According to r²SCAN+rVV10, MgCp2 adsorbed on bare monoclinic ZrO2(-111) (associative (non-dissociative) adsorption at 0.75 nm⁻²) (remark: partly dissociated, with a bond stretched by over 18%) has a shortest C(adsorbate)-Zr(surface) bond length of 2.58 Å, a shortest Mg(adsorbate)-O(surface) bond length of 1.99 Å, a largest change in Mg-C bond length on adsorption of 1.698 Å, a largest C-C bond length change, adsorbed minus free molecule of -0.032 Å and a largest change in C-H bond length on adsorption of 0.012 Å.